DFT results

Crystal & Symmetry & System & Functional & Remark & Result \\
\hline
AlHCl₂* → AlCl₂* + H* on Ru(0001) & - & - & rev-vdW-DF2 & - & length of the breaking Al-H bond in the transition state 2.48 Å; rigid-slab imaginary frequency at the first-order saddle point, given as a positive number 345 cm-1; net Bader charge on the adsorbate in the activated complex 0.33 e; change in forward activation energy on including zero-point energy -0.07 eV \\
electron-induced dipolar dissociation of gaseous CHClBr2 into Cl⁻ and CHBr2⁺ & - & - & PBE0-D3(BJ)//ωB97X-D3(BJ) & not checked against measurements & thermodynamic energy threshold E_thr at 0 K 7.71 eV \\
a-Si3N4 surface bearing 4.3 NH2 groups and 4.3 NH groups per nm² & - & reaction Mo(CO)6 → Mo(CO)5* + CO at a full inhibitor layer of CF3COOH (bound by CF3COOH + NH2* → C2O2F3* + NH3; 3.4 per nm²), less one molecule per cell,, supercell area 1.16 nm², p_gas = 10 Pa & transition-state theory on r2SCAN+rVV10 & not checked against measurements; its edge-sharing tetrahedra may be unusually reactive; one patch of a glass that a learned potential made; the slab has a lower form; with estimated vibrations & log10(net TOF / s⁻¹) at 150 °C, without competing reactions -10.6; log10(net TOF / s⁻¹) at 250 °C, without competing reactions -8.8; log10(net TOF / s⁻¹) at 350 °C, without competing reactions -7.5 \\
OH-terminated disordered RuO2 layer on Ru(0001) at 3.8 OH/nm², modelling native ruthenium oxide & - & reaction [C6H6N]* + Ru(tmm)(CO)3 → [C6H6N]Ru(tmm)(CO)2* + CO (Ru(tmm)(CO)3 = tricarbonyl(trimethylenemethane)ruthenium) at a full inhibitor layer of aniline (bound by aniline + OH* → C6H6N* + H2O; 3.8 per nm²), less one molecule per cell,, 1.57 nm² surface unit cell & optB88-vdW//r2SCAN+rVV10 & not checked against measurements; a spectator ligand has slipped on or left its metal; its electronic state is in doubt; one patch of a glass that a learned potential made & E(separated products) − E(separated reactants) 1.33 eV \\
amorphous indium gallium zinc oxide with an atomic ratio of In:Ga:Zn = 1:1:4 & - & Ga atom (neighbours O at 1.82, 1.89, 1.89, 2.04 and 2.09 Å; nearest metal Zn at 2.84 Å; 2.35 Å from the defect) at interstitial H (charge 0; as H on metal; nearest metals Zn at 1.8 Å, Zn at 2.1 Å, Ga at 2.4 Å, Zn at 2.4 Å and Zn at 2.9 Å) & LAK on r2SCAN geometries & a learned potential made the glass; the isotropic part lacks core polarization; this form is never the stable one in HSE06 & a_iso for ⁶⁹Ga -51.9 MHz; gallium-69 principal hyperfine value of least magnitude -50.7 MHz; intermediate-magnitude principal component of the gallium-69 hyperfine interaction -51.2 MHz; ⁶⁹Ga hyperfine principal value (largest in magnitude) -53.8 MHz \\
vapor-phase ligand metathesis of SiH3N(CH3)2 with SiH2Cl2 giving SiH3Cl and SiH2ClN(CH3)2 & - & - & PBE0-D3(BJ)//ωB97X-D3(BJ) & not checked against measurements & enthalpy of activation at 298 K (singlet pathway, from separated reactants) 29.7 kJ/mol \\
gas-phase reaction Rh(C5Me5)(chd) + NH3 → Rh(NH2)(chd) + C5Me5H & - & chd: 1,3-cyclohexadiene & transition-state theory on ωB97M(2)//PBE0-D3(BJ) & not checked against measurements; the saddle lies below the separated products; the barrier from the reactants' complex may be much higher & log10 of the pseudo-first-order rate constant in s⁻¹ at 100 Pa of co-reactant and 200 °C -20.2; log10 of the pseudo-first-order rate constant in s⁻¹ at 100 Pa of co-reactant and 300 °C -16.3; log10 of the pseudo-first-order rate constant in s⁻¹ at 100 Pa of co-reactant and 400 °C -13.6 \\
monoclinic hafnium(IV) oxide & - & (C_O + N_O) complex, charge 0, spin 1/2, on the O site with 4 Hf at a mean 2.20 Å and the O site with 3 Hf at a mean 2.08 Å, about C1 symmetry, nucleus: Hf with 6 O at 2.05 to 2.25 Å and 1 N at 2.55 Å, 3.87 Å from the atom with the most spin & HSE06 & this charge is never the stable one; the isotropic part lacks core polarization & ¹⁷⁷Hf principal hyperfine coupling constant (smallest in magnitude) 9.96 MHz; hafnium-177 hyperfine interaction tensor eigenvalue with the middle absolute value 10.6 MHz; ¹⁷⁷Hf A-tensor eigenvalue of largest magnitude 14.7 MHz \\
Mo & Im-3m & step along [1-10] on the (110) surface, unreconstructed, one layer high, from the vicinal (7 7 -2) surface with terraces 10.9 Å wide & RPBE on rescaled PBEsol geometries & the same calculation in r2SCAN+rVV10 missed its lab check & step energy per repeat unit along the edge 714 meV; step formation energy β per unit length 159.1 meV/Å \\
HfO2 (orthorhombic, (100) orientation) on SiO2 (amorphous) & - & Hf atom (bonded to 6 O at 2.00 to 2.21 Å; 1.2 Å into the orthorhombic HfO2 from the interface) in a stack & HSE06 & one small model of the interface & ground-state Hf partial charge from intrinsic atomic orbitals 1.57 e \\
gas-phase DEA reaction SiOF + e⁻ → SiO + F⁻ & - & - & r2SCAN-D4//ωB97X-D3(BJ) & not checked against measurements & thermodynamic energy threshold E_thr at 0 K 0.61 eV \\
organosilicate glass (SiCOH) with one methyl group to each Si (modelled as Si22C22O33H66) & - & one triplet O2 molecule, at one cell's bottleneck, centred 2.02 Å from the nearest atom of the undisturbed glass, closest contact O to H 2.43 Å, at the transition state & r2SCAN+rVV10 & the glass is a bond-switching model; the search can miss sites where the gas takes an electron or reacts; a lower path may be missing & harmonic wavenumber ν̃ of the highest-frequency guest mode in a rigid glass matrix 1630 cm-1; ω_harm of the guest (2nd highest mode, fixed host) 160 cm-1; 3rd highest guest harmonic frequency in the frozen-host approximation 130 cm-1; 4th highest harmonic vibrational wavenumber of the guest in the rigid glass 120 cm-1; 5th highest harmonic vibrational wavenumber of the guest in the rigid glass 100 cm-1 \\
CaZn5 & P6/mmm & - & PBEsol & not checked against measurements & ballistic-limit conductance per cross-sectional area, current crossing the (0001) plane 0.585 ×10¹⁵ S/m²; ballistic-limit conductance per cross-sectional area, current crossing the (10-10) plane 0.577 ×10¹⁵ S/m²; ballistic-limit conductance per cross-sectional area, current crossing the (11-20) plane 0.606 ×10¹⁵ S/m²; ballistic-limit conductance per cross-sectional area, current crossing the (10-11) plane 0.671 ×10¹⁵ S/m²; ballistic conductance per area, mean over all planes 0.640 ×10¹⁵ S/m² \\
P42/nmc-phase ZrO2 whose cation sites are 3.12% Sr and whose O sites are 1.56% vacant, the vacancies compensating the dopant & - & coherent with the (111) plane of the polar phase at -3% biaxial strain, in its own most stable orientation, one SQS supercell (Zr31SrO63) & r2SCAN+rVV10 & the tetragonal cell is distorted, and is tetragonal only on average & mean BEC of Sr 2.65 e; mean BEC of Zr 5.26 e; mean BEC of O -2.63 e \\
wurtzite Al0.67Sc0.33N with Ga on 8.33% of the cation sites & - & (0001) film at -3% biaxial strain, one quasi-random Al28Sc16Ga4N48 cell, single domain & PBEsol & not checked against measurements & elastic stiffness constant C11 315 GPa; elastic stiffness constant C12 165 GPa; elastic stiffness constant C13 136 GPa; elastic stiffness constant C33 274 GPa; elastic stiffness constant C44 70 GPa \\
zincite (zinc monoxide) & - & point defect Ga_Zn, charge state +1, free-carrier scattering neglected, defect concentration 1 × 10²⁰ cm⁻³ & PBEsol (partly with r2SCAN force constants) + T-matrix and Boltzmann transport & the same calculation in r2SCAN missed its lab check on dopants that give free carriers; the defect's scattering is probably a little low & mean phonon relaxation rate due to defect scattering at 1.5 THz 0.52 ns⁻¹; mean phonon relaxation rate due to defect scattering at 2 THz 1.6 ns⁻¹; mean phonon relaxation rate due to defect scattering at 3 THz 11 ns⁻¹; mean phonon relaxation rate due to defect scattering at 4 THz 15 ns⁻¹ \\